DFT results

compound  system  theory  remark  saddle-point energy relative to the isolated reactants [eV]  Ea from the adsorbed state [eV]
amorphous SiO2 with 4.1 OH per nm²  reaction [C6H4N3]* + Hf(NMe2)4 → NMe2* + [C6H4N3]Hf(NMe2)3 (Hf(NMe2)4 = tetrakis(dimethylamido)hafnium) at a full inhibitor layer of benzotriazole (bound by benzotriazole + OH* → C6H4N3* + H2O; 2.1 per nm²), 1.45 nm² cell  r2SCAN+rVV10  not checked against measurements; an unconfirmed saddle; one patch of a glass that a learned potential made; the slab has a lower form  -0.08  0.78